Simulation summary

(010) Y₆C₂NTe₃ surface (C2/m), 11.3 Å film
functional: hybrid DFT (HSE06)
theoretical band gap: 0.00 eV

HfTiGe₂O₈ (Pmmm)
functional: r²SCAN+D3(BJ)
theoretical widest gap near the Fermi level: 1.783 eV
theoretical gap between filled and empty levels: 1.783 eV

ZrTiV₂N₄ (R3̄m), B-on-N substitution (next to 3 Ti and 3 Zr), 12.5% B
functional: DFT (r2SCAN)
density of states within about 0.4 eV of the Fermi level: 0.585 states/eV per atom

Pt5NiGe4 (Amm2), (010) surface, 3.5 Å film
functional: hybrid DFT (HSE06)
theoretical smallest direct gap: 0.352 eV

CoTeO₃ (Pnma)
functional: hybrid DFT (HSE06)
remark: not the ground state
elastic Debye temperature: 414.0 K

Al₃PAsSb (C222₁), Mg-on-Al substitution (next to 2 P and 2 Sb), 1 in 12
functional: DFT (r2SCAN)
lattice constant a: 5.808 Å
lattice constant b: 17.43 Å
lattice constant c: 5.758 Å
mean distance from the doped site to its 4 nearest neighbours: 2.636 Å
change in volume per atom: 1.171 %

Sr₂CaP₂O₈ (R3̄m)
functional: DFT (r2SCAN)
volume: 12.4 Å³ per atom

In₃BiTe₄ (I4/mmm), neutral vacant Te site (next to 2 Bi and 4 In), 32-atom cell
functional: r²SCAN+SOC
density of states within about 0.4 eV of the Fermi level: 0.392 states/eV per atom